Computed values

Compound & Symmetry & Method & Formation energy [eV per atom] \\
\hline
hexagonal Os2Rb3Br9 & P63/mmc & r2SCAN+rVV10 & -0.99 \\
tetragonal V2YTlO8 & I-4m2 & DFT-r2SCAN & -2.52 \\
CaSnB12 & Fm-3m & DFT-r2SCAN & -0.13 \\
tetragonal Ga2Ir2CoFeHf2 & P-4m2 & DFT-r2SCAN & -0.62 \\
orthorhombic IrSc3Ge2 & Pnma & DFT-r2SCAN & -0.92 \\
Y2CrRuO7 & Imma & r2SCAN+U & -2.78 \\
tetragonal ZnPdSc4 & P4/mmm & DFT-r2SCAN & -0.42 \\
orthorhombic GaInCu & Pmmm & DFT-r2SCAN & -0.03 \\
monoclinic PuInNa2Te4 & P2/m & r2SCAN+rVV10 & -1.00 \\
hexagonal GaCu6Si & P-6m2 & DFT-r2SCAN & -0.08 \\
triclinic C13H9IN2O2 & P-1 & r2SCAN+rVV10 & 0.03 \\
monoclinic FeLi3P8O24 & C2 & r2SCAN+U & -2.25 \\
monoclinic ZnNi4N & C2/c & DFT-r2SCAN & -0.08 \\
monoclinic Ni4Ca3Si2 & C2/m & DFT-r2SCAN & -0.49 \\
monoclinic ThBaCs2S4 & P2/m & r2SCAN+rVV10 & -2.07 \\
monoclinic BaFe2P4O14 & C2/c & r2SCAN+U & -2.49 \\